Simulation summary

formula, system, theory, remark, intrinsic coercive field from the path's steepest slope (forward) [MV/cm], intrinsic coercive field from the path's steepest slope (backward) [MV/cm]
"polar orthorhombic (Pca2_1) Hf0.5Zr0.5O2, Mg on 3.12% of cation sites, compensating O vacancies on 1.56% of O sites, uncompensated O vacancies on 1.56% of O sites", "stress-free, one Zr16Hf15MgO62 SQS, homogeneous ferroelectric reversal along the tetragonal-mediated path", PBEsol, the same calculation in r2SCAN+rVV10 missed its lab check; real films switch at far lower fields, 9.2, 10.4